vdW-DF-cx run on Ni4Mo3WSe16 (C2) (remark: doubtful: it includes the strain energy of another functional's geometry) finished: formation energy = -0.23 eV atom⁻¹
r2SCAN run on tetragonal HfZnMn (I4mm) (remark: doubtful: it relaxed to a cell whose proportions differ from the given one's by over 8%) finished: K_0 = 107 GPa
PBEsol run on trigonal Ca3Mg6Sb2PAs3 (P31m) finished: calculated min. direct gap = 1.333 eV
rSCAN run on trigonal MnN2S2 (P-3m1) finished: calculated band gap E_g = 0.54 eV
PBEsol run on orthorhombic Pd2GeSi (Pmc2_1) finished: average volume per atom = 15.2 Å³ per atom
SCAN run on trigonal GeGaBiSe (P3m1) (remark: doubtful: it includes the strain energy of another functional's geometry) finished: formation energy = -0.17 eV atom⁻¹
HSE06 run on cubic BaSrPbRuO6 (F-43m) (remark: not the ground state) finished: net magnetic moment μ = 0.32 μB/atom
MACE-MPA-0 (machine-learned potential) run on HfZrPt2Pd4 (P4/mmm) finished: lowest zone-center optical phonon frequency (negative if imaginary) = 97.92 cm-1
TM run on tetragonal VAgCd2 (P4/mmm) finished: formation energy = 0.20 eV atom⁻¹
HSE06+D3(BJ) run on rhombohedral Sn3TeSe5 (R3) (remark: doubtful: it includes the strain energy of another functional's geometry) finished: formation energy = -0.38 eV atom⁻¹
AM05 run on trigonal Fe5Ge (P-3m1) (remark: doubtful: it includes the strain energy of another functional's geometry) finished: formation energy = -0.09 eV atom⁻¹
HSE06 run on tetragonal Ti2Co4AlCu (P4/mmm), at 10 GPa finished: near-Fermi-level density of states (DOS, window half-width ≈ 0.4 eV) = 0.178 states/eV per atom
r2SCAN run on indium monoselenide, freestanding sheet, uniaxially strained by +1.6% along a shortest lattice vector, transverse dimensions unchanged finished: CBM depth below vacuum = 4.38 eV
PBEsol+DMFT run on LaCuV2O7Cl (P4/mmm), on the lattice of LaCuTa2O7Cl finished: maximum long-time d-shell magnetic moment in the paramagnetic phase = 0.920 μB, largest instantaneous d-electron local moment = 1.460 μB
RPA@r2SCAN run on tetragonal Nb5Ru (P4/mmm) finished: formation energy = -0.16 eV atom⁻¹
GW (G0W0@PBEsol) run on monoclinic Cd3S2Te (Cm), (001) biaxial strain, ε = +4.5% finished: calculated min. direct gap = 1.000 eV